According to r2SCAN+rVV10, one CO molecule in low-density amorphous SiO₂ network (at one cell's lowest site, centred 3.34 Å from the nearest atom of the undisturbed glass, closest contact C to O 3.10 Å, at rest) (remark: the glass is a bond-switching model) has a harmonic vibrational frequency of the guest's highest mode with the glass atoms frozen of 2190 cm-1, a rigid-host harmonic frequency ω of guest mode 2 (in descending order of frequency) of 150 cm-1, a harmonic vibrational frequency of the guest's 3rd highest mode with the glass atoms frozen of 100 cm-1, a 4th highest harmonic frequency of the guest (host atoms fixed) of 50 cm-1, a 5th highest harmonic frequency of the guest (host atoms fixed) of 40 cm-1 and a 6th highest harmonic frequency of the guest (host atoms fixed) of 30 cm-1.